Calculated properties

bcc Mo, (111) in-plane biaxial strain of -0.8% / DFT (r2SCAN) / ρ$_{ph}$(300 K) in the ab plane: 5.205 uOhm cm / ρ$_{c}$ (phonon-limited, 300 K): 5.212 uOhm cm / electron-phonon interaction constant lambda: 0.416 / mean free path of electrons at 300 K: 13.50 nm; vs measured: unstrained Mo (Im-3m): resistivity 5.2 μΩ cm (293 K), resistivity 5 μΩ cm (bulk); unstrained Mo (bcc, Im-3m): electron–phonon coupling constant 0.41 (by McMillan's formula, from McMillan equation with mu* = 0.13)